When Ni on Al's site in GaAlSb2 (P-4m2) (an ordered alloy) is calculated with HSE06 (remark: may be too deep; a charge may not be stable; unreliable, as a larger cell changes the relaxation energy greatly; this method missed its lab check on levels), the relaxation energy (hole capture at charge -2) is 0.09 eV and the mean phonon energy (hole capture at charge -2) is 21 meV.
We ran r²SCAN-D4//ωB97X-D3(BJ) on the gas-phase ligand exchange Cu(P(CH3)3)(acac) + SiH2Cl2 → Cu(P(CH3)3)Cl + SiH2ClOC(CH3)(CHC(CH3)(O)) (acac: acetylacetonate) (remark: not checked against measurements) and found that its reaction enthalpy at 298 K is -21.8 kJ/mol.
We ran r²SCAN+rVV10 on the etch step (*Ge)2(*GeH)GeCl + HCl(g) → (*Ge)2GeCl2 + *GeH2 (HCl breaking the Ge-Ge dimer bond) on H-Ge(100) surface (2×1, 1 H on each dimer atom) (1.28 nm² supercell) (remark: not checked against measurements) and found that its adsorption energy before reaction (negative if bound) is -0.27 eV, its reaction energy (from the separated reactants to the product) is -0.11 eV and its reaction energy (from the separated reactants to the product, at the best site found) is -0.48 eV.
We ran r2SCAN on a free-standing [110] NW (diameter 0.43 nm) of HfN (Fm-3m) (4-atom Hf₂N₂ repeat unit) (remark: not checked against measurements; magnetic here, unlike the bulk, perhaps spuriously) and found that its excess energy over the bulk crystal (0 K) is 1.680 eV/atom and its excess energy per nominal surface area (0 K) is 2.51 J/m².